At the r2SCAN meta-GGA level, an O atom (bonded to 1 In, 2 Ga and 1 Zn at 1.87 to 2.27 Å) in am-InGaZnO₄ (quenched sample no. 6, free of defects) (remark: such values missed their lab check; a learned potential made the glass) shows a ¹⁷O C_Q of 2.77 MHz and an asymmetry ηQ of the quadrupole coupling tensor of 0.10.